First-principles data

monoclinic Tl₅I₆ (C2/m) | r²SCAN+rVV10 | first-neighbor distance r(Tl–I) 3.35 Å
monoclinic La₂Ni₂O₅ (C2/c) | r²SCAN+U | mean Bader basin volume V_Bader of La 18.0 Å³ | mean Bader basin volume V_Bader of Ni 10.1 Å³ | mean Bader basin volume V_Bader of O 11.7 Å³
tetragonal Rb₃VOF₅ (I4mm) | r²SCAN+U | formation energy relative to the convex hull 8 meV/atom | density 3.75 g/cm³
Rb4B9S9 (P-1) | DFT (r2SCAN) | slope of E_g versus pressure -81.5 meV/GPa | calculated volumetric deformation potential of the energy gap 1.17 eV | calculated slope of the minimum direct gap vs. ln(V/V_0) 0.96 eV | bulk modulus under hydrostatic loading 14.4 GPa